Computed values

r2SCAN+rVV10 run on Ca and Ge co-doped wurtzite GaN (12.5% and 12.5% of cation sites, respectively), 0 GPa, Ga36Ca6Ge6N48 quasirandom supercell, single configuration finished: Q_Bader(Ga), mean = 1.65 e, Q_Bader(Ge), mean = 2.04 e, Q_Bader(Ca), mean = 1.44 e, Q_Bader(N), mean = -1.67 e
r2SCAN+rVV10 run on layered hexagonal GaN co-doped with 25 cat% Ca and 25 cat% Ge, held flat, 0 GPa, Ga24Ca12Ge12N48 quasirandom supercell, single configuration finished: Q_Bader(Ga), mean = 1.64 e, Q_Bader(Ca), mean = 1.45 e, Q_Bader(Ge), mean = 2.01 e, Q_Bader(N), mean = -1.69 e
r2SCAN+rVV10 run on sphalerite-structure GaN:(Li,Hf) with 8.33 at.% Li and 16.7 at.% Hf relative to all cations, 0 GPa, Ga36Hf8Li4N48 quasirandom supercell, single configuration finished: Q_Bader(Ga), mean = 1.63 e, Q_Bader(Li), mean = 0.88 e, Q_Bader(Hf), mean = 2.30 e, Q_Bader(N), mean = -1.68 e
r2SCAN+rVV10 run on sphalerite-structure GaN:(Sr,Hf) with 12.5 at.% Sr and 12.5 at.% Hf relative to all cations, 0 GPa, Ga36Sr6Hf6N48 quasirandom supercell, single configuration finished: Q_Bader(Ga), mean = 1.61 e, Q_Bader(Hf), mean = 2.29 e, Q_Bader(Sr), mean = 1.44 e, Q_Bader(N), mean = -1.68 e
r2SCAN+rVV10 run on layered hexagonal (held flat) GaN with Li on 8.33% of the cation sites and P on 8.33% of the cation sites, stress-free, one quasi-random Ga40Li4P4N48 cell finished: Q_Bader(Ga), mean = 1.70 e, Q_Bader(Li), mean = 0.87 e, Q_Bader(P), mean = 3.34 e, Q_Bader(N), mean = -1.76 e
r2SCAN+rVV10 run on sphalerite-structure GaN:(Be,Sn) with 12.5 at.% Be and 12.5 at.% Sn relative to all cations, 0 GPa, Ga36Be6Sn6N48 quasirandom supercell, single configuration finished: Q_Bader(Ga), mean = 1.64 e, Q_Bader(Sn), mean = 2.00 e, Q_Bader(Be), mean = 1.73 e, Q_Bader(N), mean = -1.70 e
r2SCAN+rVV10 run on layered hexagonal (held flat) GaN with Zn on 8.33% of the cation sites and Ge on 8.33% of the cation sites, stress-free, one quasi-random Ga40Zn4Ge4N48 cell finished: Q_Bader(Ga), mean = 1.70 e, Q_Bader(Zn), mean = 1.14 e, Q_Bader(Ge), mean = 2.12 e, Q_Bader(N), mean = -1.69 e